SbFe7O12 in Cm / PBE+U / volume 10.9 A^3/atom
MgZn3O4 in P3m1, -1.2% biaxial strain in the (0001) plane / PBEsol / volume 11.7 A^3/atom
In2NSb in R3m, -1.5% uniaxial strain along [11-20] / PBEsol / volume 23.4 A^3/atom
2H-WSSe in P63mc, -1% biaxial strain in the (0001) plane / rev-vdW-DF2 / volume 18.9 A^3/atom
Cs2Rb2Cl3Br in P4mm, +1.6% biaxial strain in the (100) plane / PBE+D4 / volume 36.0 A^3/atom
CaSrZr2O6 in P4/mmm, at 3 GPa / PET-OMat-S (machine-learned potential) / volume 14.1 A^3/atom
AlInMnNi in P4/mmm, +2% biaxial strain in the (001) plane / PBEsol / volume 14.1 A^3/atom
Y2InGaO6 in R3, at 8 GPa / PBEsol / volume 12.1 A^3/atom